Calculated properties

monoclinic HfO2, Pb on the Hf site (PbHf), charge +1, spin 1/2, about C1 symmetry, nucleus: O with 3 Hf at 2.04 to 2.16 Å, 2.72 Å from the atom with the most spin by HSE -> principal ¹⁷O hyperfine value (smallest in size) 0.01 MHz, principal ¹⁷O hyperfine value (middle in size) 0.41 MHz, principal ¹⁷O hyperfine value (largest in size) -37.5 MHz, core-polarization part of the isotropic ¹⁷O hyperfine coupling 10.6 MHz